Compound & Space group & System & Functional & Remark & Formation energy with Fermi level in mid gap [eV] \\
\hline
MgZn$_3$Se$_4$ & I$\bar{4}$2m & Li$_\text{Mg}$ defect, in the growth that favours it most & r2SCAN with HSE06 band edges & further charges may be stable & 0.02 \\